Computed values

When atomic P on the Si-terminated MnP-type RhSi(011) surface (axes b < a < c, 1.3 P atoms/nm², most stable site) is calculated with rev-vdW-DF2, the frozen-host frequency of the lowest-lying of the three vibrational modes of the phosphorus atom is 116 1/cm, the median of the three phosphorus vibration frequencies in the rigid-lattice approximation is 253 1/cm and the wavenumber ν̃ of the highest of three localised phosphorus vibrations in a static lattice is 306 1/cm.
We ran rev-vdW-DF2 on P/Al₃Sc(111) (Al–Sc-terminated surface) (1.1 P/nm², most stable site) and found that its frozen-host frequency of the lowest-lying of the three vibrational modes of the phosphorus atom is 199 1/cm, its median of the three phosphorus vibration frequencies in the rigid-lattice approximation is 235 1/cm and its wavenumber ν̃ of the highest of three localised phosphorus vibrations in a static lattice is 240 1/cm.
When subsurface interstitial P under the Al-terminated γ-TiAl(110) surface (indices of the four-atom cell, 1.5 P atoms/nm², most stable site up to 2.15 Å deep) is calculated with rev-vdW-DF2, the frozen-host frequency of the lowest-lying of the three vibrational modes of the phosphorus atom is 371 1/cm, the median of the three phosphorus vibration frequencies in the rigid-lattice approximation is 384 1/cm and the wavenumber ν̃ of the highest of three localised phosphorus vibrations in a static lattice is 440 1/cm.
When atomic P on the Si-terminated tetragonal MoSi2(112) surface (1.2 P atoms/nm², most stable site) is calculated with rev-vdW-DF2, the frozen-host frequency of the lowest-lying of the three vibrational modes of the phosphorus atom is 183 1/cm, the median of the three phosphorus vibration frequencies in the rigid-lattice approximation is 300 1/cm and the wavenumber ν̃ of the highest of three localised phosphorus vibrations in a static lattice is 350 1/cm.
When Al-terminated Al₃Ta(110) with subsurface interstitial P (energetically most favourable site 2.15–5 Å into the slab, at 1.4 P atoms per square nanometre) is calculated with rev-vdW-DF2 (remark: metastable, as a structure with a displaced host atom lies over 1 eV lower), the frozen-host frequency of the lowest-lying of the three vibrational modes of the phosphorus atom is 307 1/cm, the median of the three phosphorus vibration frequencies in the rigid-lattice approximation is 401 1/cm and the wavenumber ν̃ of the highest of three localised phosphorus vibrations in a static lattice is 551 1/cm.